Calculated properties

## LiTiO2 (lithium titanium oxide) (I4_1/amd), (001) slab, 4.2 Å film
r2SCAN results
mean nearest-neighbour (NN) spacing: 2.011 Å
distance between the top and bottom atomic planes of the slab: 2.176 Å
separation of the closest pair of atoms: 1.998 Å